According to r2SCAN+SOC + Boltzmann transport with a constant mean free path, ZrNi4P2 in P42/mnm (r2SCAN structure) (remark: not checked against measurements) has a transverse orbital magnetoresistance ratio averaged over three axes for field times mean free path of 100 T nm of 2.5 %, a transverse orbital magnetoresistance ratio averaged over three axes for field times mean free path of 1000 T nm of 58 %, a longitudinal orbital magnetoresistance Δρ/ρ at Bℓ = 100 T nm, averaged over three axes of 0.58 % and a longitudinal orbital magnetoresistance Δρ/ρ at Bℓ = 1000 T nm, averaged over three axes of 11 %.

According to r2SCAN + Boltzmann transport with a constant mean free path, BaMg4Ge3 in P4/mmm (crystal structure from r2SCAN) (remark: not checked against measurements; its Fermi surface is small, so slight doping could change this greatly) has a transverse orbital magnetoresistance ratio averaged over three axes for field times mean free path of 100 T nm of 4.0 %, a transverse orbital magnetoresistance ratio averaged over three axes for field times mean free path of 1000 T nm of 150 %, a longitudinal orbital magnetoresistance Δρ/ρ at Bℓ = 100 T nm, averaged over three axes of 0.19 % and a longitudinal orbital magnetoresistance Δρ/ρ at Bℓ = 1000 T nm, averaged over three axes of 1.4 %.

According to PBEsol + Boltzmann transport with a constant mean free path, RhPb in P6/mmm (crystal structure from r2SCAN) (remark: not checked against measurements) has a transverse orbital magnetoresistance ratio averaged over three axes for field times mean free path of 100 T nm of 0.71 %, a transverse orbital magnetoresistance ratio averaged over three axes for field times mean free path of 1000 T nm of 23 %, a longitudinal orbital magnetoresistance Δρ/ρ at Bℓ = 100 T nm, averaged over three axes of 0.36 % and a longitudinal orbital magnetoresistance Δρ/ρ at Bℓ = 1000 T nm, averaged over three axes of 11 %.

At the PBEsol + Boltzmann transport with a constant mean free path level, Mo5Ge3 in I4/mcm (crystal structure from r2SCAN) (remark: not checked against measurements) shows a transverse orbital magnetoresistance ratio averaged over three axes for field times mean free path of 100 T nm of 2.8 %, a transverse orbital magnetoresistance ratio averaged over three axes for field times mean free path of 1000 T nm of 63 %, a longitudinal orbital magnetoresistance Δρ/ρ at Bℓ = 100 T nm, averaged over three axes of 1.6 % and a longitudinal orbital magnetoresistance Δρ/ρ at Bℓ = 1000 T nm, averaged over three axes of 24 %.

According to LAK + Boltzmann transport with a constant mean free path, LuCu2 in Imma (r²SCAN geometry, a < b < c setting) (remark: not checked against measurements) has a transverse orbital magnetoresistance ratio averaged over three axes for field times mean free path of 100 T nm of 3.0 %, a transverse orbital magnetoresistance ratio averaged over three axes for field times mean free path of 1000 T nm of 63 %, a longitudinal orbital magnetoresistance Δρ/ρ at Bℓ = 100 T nm, averaged over three axes of 1.5 % and a longitudinal orbital magnetoresistance Δρ/ρ at Bℓ = 1000 T nm, averaged over three axes of 24 %.

According to PBEsol + Boltzmann transport with a constant mean free path, B2 LiPd (crystal structure from r2SCAN) (remark: not checked against measurements) has a transverse orbital magnetoresistance ratio averaged over three axes for field times mean free path of 100 T nm of 0.42 %, a transverse orbital magnetoresistance ratio averaged over three axes for field times mean free path of 1000 T nm of 9.2 %, a longitudinal orbital magnetoresistance Δρ/ρ at Bℓ = 100 T nm, averaged over three axes of 0.042 % and a longitudinal orbital magnetoresistance Δρ/ρ at Bℓ = 1000 T nm, averaged over three axes of 0.90 %.

According to r2SCAN+SOC + Boltzmann transport with a constant mean free path, t-PtBi2 (crystal structure from r2SCAN) (remark: not checked against measurements; without dispersion, so weakly bound layers or chains may lie too far apart) has a transverse orbital magnetoresistance ratio averaged over three axes for field times mean free path of 100 T nm of 2.6 %, a transverse orbital magnetoresistance ratio averaged over three axes for field times mean free path of 1000 T nm of 60 %, a longitudinal orbital magnetoresistance Δρ/ρ at Bℓ = 100 T nm, averaged over three axes of 1.3 % and a longitudinal orbital magnetoresistance Δρ/ρ at Bℓ = 1000 T nm, averaged over three axes of 28 %.

According to HSE06 + Boltzmann transport with a constant mean free path, LuPd2Si2 in I4/mmm (r2SCAN structure) (remark: not checked against measurements) has a transverse orbital magnetoresistance ratio averaged over three axes for field times mean free path of 100 T nm of 0.69 %, a transverse orbital magnetoresistance ratio averaged over three axes for field times mean free path of 1000 T nm of 25 %, a longitudinal orbital magnetoresistance Δρ/ρ at Bℓ = 100 T nm, averaged over three axes of 0.34 % and a longitudinal orbital magnetoresistance Δρ/ρ at Bℓ = 1000 T nm, averaged over three axes of 13 %.

At the LAK + Boltzmann transport with a constant mean free path level, YPd2O4 in I41/a (crystal structure from r2SCAN) (remark: not checked against measurements) shows a transverse orbital magnetoresistance ratio averaged over three axes for field times mean free path of 100 T nm of 0.77 %, a transverse orbital magnetoresistance ratio averaged over three axes for field times mean free path of 1000 T nm of 22 %, a longitudinal orbital magnetoresistance Δρ/ρ at Bℓ = 100 T nm, averaged over three axes of 0.56 % and a longitudinal orbital magnetoresistance Δρ/ρ at Bℓ = 1000 T nm, averaged over three axes of 12 %.

According to r2SCAN+SOC + Boltzmann transport with a constant mean free path, delta-ZrH2 in Fm-3m (r2SCAN structure) (remark: not checked against measurements; the lattice has imaginary phonons at 295 K in one or more functionals) has a transverse orbital magnetoresistance ratio averaged over three axes for field times mean free path of 100 T nm of 0.55 %, a transverse orbital magnetoresistance ratio averaged over three axes for field times mean free path of 1000 T nm of 31 %, a longitudinal orbital magnetoresistance Δρ/ρ at Bℓ = 100 T nm, averaged over three axes of 0.30 % and a longitudinal orbital magnetoresistance Δρ/ρ at Bℓ = 1000 T nm, averaged over three axes of 11 %.

According to r2SCAN+SOC + Boltzmann transport with a constant mean free path, B2 ScRh (crystal structure from r2SCAN) (remark: not checked against measurements) has a transverse orbital magnetoresistance ratio averaged over three axes for field times mean free path of 100 T nm of 2.7 %, a transverse orbital magnetoresistance ratio averaged over three axes for field times mean free path of 1000 T nm of 62 %, a longitudinal orbital magnetoresistance Δρ/ρ at Bℓ = 100 T nm, averaged over three axes of 0.29 % and a longitudinal orbital magnetoresistance Δρ/ρ at Bℓ = 1000 T nm, averaged over three axes of 3.1 %.

According to r2SCAN + Boltzmann transport with a constant mean free path, Rb5Cd2Tl11 in Amm2 (r2SCAN-relaxed structure, a < c < b) (remark: not checked against measurements) has a transverse orbital magnetoresistance ratio averaged over three axes for field times mean free path of 100 T nm of 5.1 %, a transverse orbital magnetoresistance ratio averaged over three axes for field times mean free path of 1000 T nm of 120 %, a longitudinal orbital magnetoresistance Δρ/ρ at Bℓ = 100 T nm, averaged over three axes of 3.8 % and a longitudinal orbital magnetoresistance Δρ/ρ at Bℓ = 1000 T nm, averaged over three axes of 38 %.